Calculated properties

Ti₄Ir₃ (R3̄) | GGA-PBEsol | lowest zone-centre optic mode frequency (negative when imaginary) 64.36 cm^-1
C7H9N (C2/c) | HSE06+D3 | lowest zone-centre optic mode frequency (negative when imaginary) 45.53 cm^-1